Simulation summary

Task: estimate the DFT (LDA) result for Sn3Ge2Se10 (space group P-3m1).
Answer: calculated electronic band gap 0.0 eV